[PET-MAD-S 1.6 (machine-learned potential)] Cu8 Ni1 Pt1 in P4/m, ε_biax = +1.6% in the (001) plane (remark: without LO-TO splitting): highest-frequency Γ mode without LO–TO splitting = 241 cm⁻¹
[HISS] Gd3ScO in Pm-3m, at 6 GPa (remark: not the ground state): net magnetization = 4.95 Bohr magnetons per atom
[r2SCAN+rVV10+SOC] Br3 Pb1 in C2/m, applied [100]–[010] shear of +3.38%: calculated lowest direct band-gap energy E_dir = 2.114 eV
[MACE-MPA-0 (machine-learned potential)] Al1 Ga3 N1 P3 in Pm: mean atomic volume = 18.0 Å³ per atom
[DFT-r2SCAN] B2 Lu1 O6 Sc1 in R3̄: mean atomic volume = 10.6 Å³ per atom
[SG4] Se1 Te1 Zn2 in P3m1: minimum optical phonon frequency ω_min at the Γ point (imaginary modes negative) = 29.98 cm⁻¹
[rev-vdW-DF2] Cd4 Mg1 S4 Se1 in R3m, ε_biax = +2.4% in the (112̄0) plane, all other strains zero: calculated energy band gap = 0.60 eV
[DFT-PBEsol] Rb2AcBiS4 in P2/m (remark: doubtful): m_e* = 0.39 m₀
[DFT-r2SCAN] As1 Na3 Sb2 Sr3 in P6̄2m, at 1.5 GPa (remark: without LO-TO splitting): highest-frequency Γ mode without LO–TO splitting = 213 cm⁻¹
[DFT-HSE06] Ni2PtCo in P4/mmm (remark: doubtful: the cell isn't fully relaxed): mean atomic volume = 12.7 Å³ per atom
[DFT-PBEsol] C3 Hf1 Ta2 V1 in R3m: intrinsic resistivity at 300 K = 108.4 μΩ·cm
[r2SCAN+D3(BJ)-ATM] O3 Sr1 Ti1 in P2₁/m, uniaxial [001] strain of +3%: calculated lowest direct band-gap energy E_dir = 4.566 eV [experiment: unstrained O3 Sr1 Ti1 (Pm-3m): smallest direct gap 3.74 eV (photoelectrolysis quantum efficiency)]
[DFT-r2SCAN] Hg2 Mg2 S5 Zn1 in R3m: mean atomic volume = 23.3 Å³ per atom
[evGW0@PBEsol] elpasolite Cs₂LiYBr₆: calculated energy band gap = 6.73 eV [experiment: band gap 5.7 eV]
[DFT-r2SCAN] InAl4Sb5 in Imm2, +3% biaxial strain in the (001) plane: lattice parameter a = 4.553 angstrom, lattice parameter b = 22.76 angstrom, lattice constant c = 6.061 angstrom, calculated density = 4.398 g/cc, mean NN distance = 2.713 angstrom, d_min(In–first shell) = 2.824 angstrom
[DFT-r2SCAN] Ag1 In1 S1 Se1 in R3̄m: m_e* = 0.12 m₀